magnesium rhodium iridium oxide (MgRh2IrO6) in R3, at 300 K by r2SCAN => frequency at 50% cumulative lattice thermal conductivity 80 cm-1, frequency at 90% cumulative lattice thermal conductivity 138 cm-1
HfZrO4 in I41md, at 300 K by r2SCAN => frequency at 50% cumulative lattice thermal conductivity 72 cm-1, frequency at 90% cumulative lattice thermal conductivity 228 cm-1
silver phosphide (Ag3P11) in Cm, at 300 K by r2SCAN => frequency at 50% cumulative lattice thermal conductivity 29 cm-1, frequency at 90% cumulative lattice thermal conductivity 130 cm-1
barium vanadium sulfide (Ba3VS5) in Pnma, at 300 K by r²SCAN+rVV10 => frequency at 50% cumulative lattice thermal conductivity 32 cm-1, frequency at 90% cumulative lattice thermal conductivity 89 cm-1
cubic Cr3B7O13I boracite, at 600 K by r²SCAN+U => frequency at 50% cumulative lattice thermal conductivity 75 cm-1, frequency at 90% cumulative lattice thermal conductivity 652 cm-1
Mg2GeO4 in Imma, at 300 K by r2SCAN => frequency at 50% cumulative lattice thermal conductivity 85 cm-1, frequency at 90% cumulative lattice thermal conductivity 220 cm-1
CrVP2O8F2 in P-1, at 600 K by r²SCAN+U => frequency at 50% cumulative lattice thermal conductivity 88 cm-1, frequency at 90% cumulative lattice thermal conductivity 346 cm-1
manganese oxide (MnO2) in I4/m, at 600 K by r²SCAN+U => frequency at 50% cumulative lattice thermal conductivity 113 cm-1, frequency at 90% cumulative lattice thermal conductivity 283 cm-1
Lu2GeO5 in P21/c, at 300 K by r2SCAN => frequency at 50% cumulative lattice thermal conductivity 42 cm-1, frequency at 90% cumulative lattice thermal conductivity 129 cm-1
magnesium vanadium oxide (Mg4VO5) in I4/m, at 600 K by r²SCAN+U => frequency at 50% cumulative lattice thermal conductivity 142 cm-1, frequency at 90% cumulative lattice thermal conductivity 331 cm-1
calcium gold fluoride (CaAu2F8) in I422, at 600 K by r2SCAN => frequency at 50% cumulative lattice thermal conductivity 37 cm-1, frequency at 90% cumulative lattice thermal conductivity 124 cm-1
rhodium oxide (Rh2O3) in Pbcn, at 300 K by r2SCAN => frequency at 50% cumulative lattice thermal conductivity 107 cm-1, frequency at 90% cumulative lattice thermal conductivity 204 cm-1